First-principles data

Task: estimate the r²SCAN+rVV10 result for the reaction Si-CH3 + NH3 → Si-NH2 + CH4 of one molecule with one Si-CH3 bond in a-SiCN:H with 39 at.% H (modeled as Si36N22C28H54) (representative scissile bond of 1.87 Å, attacked Si center bearing 2 N and 2 C, departing C bearing 3 H and 1 Si, angled 107°, 111° and 115° from that bond) (remark: this method missed its lab check on reaction energies; the glass is a bond-switching model).
Answer: free energy of reaction (each gas at 1 bar, with the by-product removed to the gas, 25 °C) -0.71 eV, free energy of reaction (each gas at 1 bar, with the by-product removed to the gas, 400 °C) -0.68 eV and free energy of reaction (each gas at 1 bar, with the by-product removed to the gas, 900 °C) -0.64 eV

Q: What does r²SCAN+rVV10 give for the reaction Si-CH3 + HBr → Si-Br + CH4 of one molecule with one Si-CH3 bond in amorphous organosilicate dielectric (SiCOH) averaging 0.67 methyl groups per silicon atom (simulated as Si27C18O45H54) (one bond chosen for product stability, 1.85 Å long, coordination 3 O + 1 C at the attacked Si and 3 H + 1 Si at the leaving C, angles to the bond at that C 111°, 111°, 111°) (remark: this method missed its lab check on reaction energies; the glass is a bond-switching model)?
A: The free energy of reaction (each gas at 1 bar, with the by-product removed to the gas, 25 °C) is -0.99 eV, the free energy of reaction (each gas at 1 bar, with the by-product removed to the gas, 400 °C) is -0.95 eV and the free energy of reaction (each gas at 1 bar, with the by-product removed to the gas, 900 °C) is -0.86 eV.

Task: estimate the r²SCAN+rVV10 result for the reaction Si-OH + NH3 → Si-NH2 + H2O of one molecule with one Si-OH bond in amorphous Si36O75H6 cell representing SiO2 with one OH per six silicon atoms (at one 1.62 Å bond selected for low product energy, attacked Si coordinated by 4 O, leaving O by 1 H and 1 Si, Si–O–H angle 114°) (remark: this method missed its lab check on reaction energies; the glass is a bond-switching model).
Answer: free energy of reaction (each gas at 1 bar, with the by-product removed to the gas, 25 °C) 0.40 eV, free energy of reaction (each gas at 1 bar, with the by-product removed to the gas, 400 °C) 0.38 eV and free energy of reaction (each gas at 1 bar, with the by-product removed to the gas, 900 °C) 0.36 eV

Q: What does r²SCAN+rVV10 give for the reaction Si-O + H2O → Si-OH + H-O of one molecule with one Si-O bond in organosilicate glass (SiCOH) with one methyl group to each Si (modelled as Si22C22O33H66) (at one 1.63 Å bond picked as typical, with the attacked Si bonded to 3 O and 1 C, and the leaving O to 2 Si at an angle of 148° to the bond) (remark: this method missed its lab check on reaction energies; the glass is a bond-switching model)?
A: The free energy of reaction (each gas at 1 bar, 25 °C) is 0.59 eV, the free energy of reaction (each gas at 1 bar, 400 °C) is 1.18 eV and the free energy of reaction (each gas at 1 bar, 900 °C) is 1.92 eV.